Simulation summary

At the HSE06 (partly with r2SCAN force constants) + T-matrix and Boltzmann transport level, C-site Rh (RhC) in 4H-silicon carbide (4H structure, k site of the C sublattice, defect charge +1, 1e20 defects per cm³, phonon-carrier scattering excluded, isotropic average) (remark: the same calculation in r2SCAN missed its lab check on dopants that give free carriers; the defect's scattering is probably a little low; from a small supercell, whose images affect the defect strongly) shows a lattice thermal conductivity at 300 K with a boundary scattering length of 20 nm of 23.6 W/mK, a lattice thermal conductivity at 300 K with a boundary scattering length of 100 nm of 46.8 W/mK and a lattice thermal conductivity at 300 K with a boundary scattering length of 1000 nm of 72.6 W/mK.